DFT results

rhombohedral Ba5LiNb4O15 (R-3m), neutral Nb vacancy (V_Nb) (6-fold site), 25-atom cell, from the pure elements
functional: SevenNet-0 (machine-learned potential)
ΔE_f: 12.64 eV